U2NBiSe2 (space group #115); rVV10; formation energy from the elements: -0.5 eV atom⁻¹
Hf4C3N (space group #65); r2SCAN; formation energy from the elements: -1.4 eV atom⁻¹
Sm2BiO2 (space group I4/mmm); PBEsol; formation energy from the elements: -2.5 eV atom⁻¹
In2GeS (space group Pmn21); r2SCAN+D3(BJ) (remark: doubtful: it includes the strain energy of another functional's geometry); formation energy from the elements: -0.3 eV atom⁻¹
CCdTS (space group #1); PBEsol; formation energy from the elements: -0.4 eV atom⁻¹
Al2Cu2MgCa (space group #164); r2SCAN; formation energy from the elements: -0.2 eV atom⁻¹
CsHSe (space group P21/m); RPA@r2SCAN; formation energy from the elements: -0.9 eV atom⁻¹ [experiment: CsHSe (Pm-3m): formation enthalpy -36.7 kcal/mol, or -0.53 eV/atom (298 K)]
PdUSb (space group #194); MACE-MPA-0 (machine-learned potential); formation energy from the elements: -0.5 eV atom⁻¹
Sc2HfLa6 (space group #12), ordered C2/m structure with 67% unlike-atom pairs; AM05 (remark: doubtful: it includes the strain energy of another functional's geometry); formation energy from the elements: 0.1 eV atom⁻¹
Al2Sc2YN5 (space group #139); PET-OMat-S (machine-learned potential); formation energy from the elements: -1.4 eV atom⁻¹
TiTaNiSi3 (space group Amm2); MACE-MPA-0 (machine-learned potential); formation energy from the elements: -0.4 eV atom⁻¹
GaSc4C2Sb (space group #187); BEEF-vdW; formation energy from the elements: -0.7 eV atom⁻¹
Sn3In3Ni4Sb2 (space group #160); r2SCAN; formation energy from the elements: -0.2 eV atom⁻¹
AgSbO2 (space group #166); r2SCAN+D3(BJ); formation energy from the elements: -0.3 eV atom⁻¹
BiAs7O12 (space group #1); SevenNet-l3i5+D3(BJ) (machine-learned potential); formation energy from the elements: -1.2 eV atom⁻¹
Na2BaGeSSe3 (space group #1); LAK (remark: doubtful: it includes the strain energy of another functional's geometry); formation energy from the elements: -1.3 eV atom⁻¹
Pd5Mn3 (space group #10); r2SCAN; formation energy from the elements: -0.5 eV atom⁻¹
C8H6N2O2S4 (space group #2); r2SCAN+D4 (remark: doubtful: it includes the strain energy of another functional's geometry); formation energy from the elements: -0.2 eV atom⁻¹
CeNiAlSi3 (space group Cmcm); r2SCAN; formation energy from the elements: -0.5 eV atom⁻¹
MoZnN2 (space group #186); BLYP; formation energy from the elements: -0.5 eV atom⁻¹
Sr2BiPO6 (space group Cmc21); r2SCAN; formation energy from the elements: -2.7 eV atom⁻¹
YO2 (space group #136); r2SCAN; formation energy from the elements: -2.7 eV atom⁻¹
MnGeCl4 (space group #12); r2SCAN+rVV10; formation energy from the elements: -1.3 eV atom⁻¹
ZnSnPb2Se4 (space group #123); WC (remark: doubtful: it includes the strain energy of another functional's geometry); formation energy from the elements: -0.4 eV atom⁻¹
strontium orthostannate (space group #14); PBEsol; formation energy from the elements: -2.4 eV atom⁻¹
NbTiSe (space group #129); LDA (remark: doubtful: it includes the strain energy of another functional's geometry); formation energy from the elements: -0.8 eV atom⁻¹
CdTi2Cl4 (space group #12); PBEsol; formation energy from the elements: -1.3 eV atom⁻¹
C10F4N4S4 (space group #14); HSE06+D3(BJ) (remark: doubtful: it includes the strain energy of another functional's geometry); formation energy from the elements: -0.2 eV atom⁻¹
SnCa2GeO6 (space group #87); HSE06; formation energy from the elements: -2.3 eV atom⁻¹
Ba3Sb2Si2 (space group #71); r2SCAN; formation energy from the elements: -0.7 eV atom⁻¹
SiGeS4 (space group #164); rVV10; formation energy from the elements: -0.4 eV atom⁻¹
AgCo3Ca2 (space group #166); vdW-DF-C09 (remark: doubtful: it includes the strain energy of another functional's geometry); formation energy from the elements: 0.1 eV atom⁻¹